Computed values

2H-cadmium diiodide, sheet, number of layers: 4 / PBE0@PBE / electron affinity: 3.29 eV
ordered Sn0.5Ge0.5Se (space group P2_1/m, no. 11), sheet, number of layers: 2 / TM / electron affinity: 3.56 eV
SrGeF6 (space group Fm-3m), (110) surface, 11.9 Å film / GGA-PBEsol / electron affinity: 3.32 eV
ordered Ga0.75Al0.25P0.5Sb0.5(11-20) (space group P3m1, no. 156), thickness t = 10.2 Å / HSE / electron affinity: 3.76 eV
CuKS(001) (space group Pnma, no. 62), thickness t = 6.2 Å / r²SCAN / electron affinity: 1.12 eV
tellurium(IV) oxide(100) (space group Ima2, no. 46), thickness t = 10.4 Å / LAK (remark: doubtful: the cells may differ in a second way, such as a distortion that only some of them made, so their differences needn't come from the stated change) / electron affinity: 3.92 eV
MnSbSe2Br (space group Pnma), (010) surface, 7.9 Å film / r²SCAN (remark: not the ground state) / electron affinity: 4.12 eV
Ga2InAs3(110) (space group C222_1, no. 20), thickness t = 5.5 Å / GGA-PBEsol / electron affinity: 3.68 eV
ordered Ga0.2Al0.8P0.2Sb0.8(100) (space group Imm2, no. 44), thickness t = 8.5 Å / r²SCAN / electron affinity: 4.05 eV
Cd2MgSe3(100) (space group C2/m, no. 12), thickness t = 11.8 Å / mTASK / electron affinity: 3.06 eV
ordered InTe0.5Se0.5 (space group P-3m1, no. 164), sheet, number of layers: 2 / HSE12s / electron affinity: 4.40 eV
ordered Cd0.2Hg0.8Te(100) (space group Imm2, no. 44), thickness t = 9.2 Å / r²SCAN / electron affinity: 4.12 eV